DFT results

bare GaN(10-10), surface Ga atom (bonded to 3 N, and to Cl of the adsorbate; 0.1 Å below the adsorbate-free surface's top heavy atom) beside reacted AlMe2Cl (split into CH3AlCl (on Ga and N) and CH3 (on Ga)), coverage 1.01 per nm² | r2SCAN on r2SCAN+rVV10 geometries (remark: other products may be lower) | Bader atomic charge q(Ga) in the electronic ground state 1.58 e | Bader atomic charge q(Ga) in the core-hole final state, hole charge counted 1.86 e
zinc-blende gallium(III) phosphide, interstitial Ga, charge state +3 | r2SCAN meta-GGA | q_Bader(Ga) for one atom 0.0 Å from the defect center 0.83 e | average partial charge from Bader analysis of 4 phosphorus atoms 2.4 Å away from the defect center -0.89 e | average partial charge from Bader analysis of 6 gallium atoms 2.9 Å away from the defect center 0.79 e | average partial charge from Bader analysis of 5 phosphorus atoms 4.6 Å away from the defect center -0.77 e